First-principles data

Formula  Symmetry  Case  experiment  Theory  Calculated bandgap energy [eV]
In4Sb4Se3S  Cm, #8  -  -  TPSSh  1.40
SnPb3Se2Te2  Cm, #8  (010) slab, 6.6 Å thick film  -  HSE06 hybrid DFT  0.88
NbTiHfSi6  Imm2, #44  (110) slab, 9.1 Å thick film  -  HSE06 hybrid DFT  0.00
GaInAg2Y4  R-3m, #166  -  -  HSE06 hybrid DFT  0.00
TiTaMo4  Cmmm  (010) surface, 19.1 Å film  -  DFT (PBEsol)  0.00
NiFeTi4  Cmmm, #65  (100) slab, 8.4 Å thick film  -  HISS  0.00
TaIrCo  P63/mmc  -  -  HISS+SOC  0.00
Zn2SrCs2S4  C2/m, #12  (010) slab, 8.1 Å thick film  -  optB88-vdW  1.56
HgAg2GeSe4  I-42m, #121  (100) slab, 8.8 Å thick film  -  HISS+SOC  1.24
zinc blende InP  F-43m, #216  (110) slab, 14.5 Å thick film  bulk InP (sphalerite, F-43m): band gap = 1.35 eV (at Γ)  GW (G0W0 from PBEsol)  1.63
Pd5Pt  P-6m2, #187  (11-20) slab, 5.4 Å thick film  -  HSE06 hybrid DFT  0.00
Ru2TaGe  I4/mmm, #139  -  -  DFT (PBEsol)  0.00